Computed values

With HSE, we obtain for hexagonal MoSeTe (No. 186) a calculated lowest direct band-gap energy E_dir of 1.669 eV and a hole effective mass (harmonic mean over directions) of 0.985 m0. Calculations on the (101) surface of BaSr2Sc2O6 (I4/mmm) (4.0 Å film) with HSE yield a calculated lowest direct band-gap energy E_dir of 4.268 eV. Calculations on the (001) monoclinic GeO₄Sn surface (No. 12) (14.8 Å film) with GGA-PBEsol yield a calculated lowest direct band-gap energy E_dir of 2.324 eV. Calculations on the (112̄0) trigonal MgPbSe₃Sn surface (No. 156) (8.3 Å film) with DFT-LDA yield a calculated lowest direct band-gap energy E_dir of 1.510 eV. With GGA-PBEsol, we obtain for the (001) monoclinic Cs₂Po₅ surface (No. 12) (15.9 Å film) (remark: doubtful: the gap is so narrow that the bands may be crossed or inverted) a calculated lowest direct band-gap energy E_dir of 0.070 eV. With r2SCAN+rVV10, we obtain for the (111) antifluorite dimagnesium silicide surface (7.3 Å film) a calculated lowest direct band-gap energy E_dir of 1.590 eV. Experiment gives bulk Mg2Si (Fm-3m) a smallest direct gap of 2.17 eV. Calculations on trigonal CaO₆PdSe (No. 149) with HISS yield a calculated lowest direct band-gap energy E_dir of 4.488 eV and a hole effective mass (harmonic mean over directions) of 2.664 m0. With r²SCAN, we obtain for the (100) orthorhombic AsNb₃P₂ surface (No. 43) (3.6 Å film) a calculated lowest direct band-gap energy E_dir of 0.203 eV. Calculations on the (11-20) surface of Cd3Hg2SeTe4 (R3m) (9.1 Å film) with GGA-PBEsol yield a calculated lowest direct band-gap energy E_dir of 1.039 eV. Calculations on monoclinic Br₂ClInSr (No. 11) with HSE yield a calculated lowest direct band-gap energy E_dir of 3.767 eV. Calculations on the (100) surface of Al5P3Sb2 (Imm2) (6.1 Å film) with r²SCAN yield a calculated lowest direct band-gap energy E_dir of 0.539 eV. Calculations on the (010) surface of Ba2GeNAs (P21/m) (6.3 Å film) with HSE yield a calculated lowest direct band-gap energy E_dir of 0.764 eV.